Computed values

- Cu→Rh substitution (Cu in place of Rh) at the Σ3 (111)[1-10] symmetric tilt GB in CsCl-structure RhAl, one solute per 0.61 nm² of boundary area: RPBE (remark: not checked against measurements; the solute relaxes over 1 Å off that site) solute segregation energy to the energetically preferred site from a substitutional site in bulk RhAl (negative if bound) -0.50 eV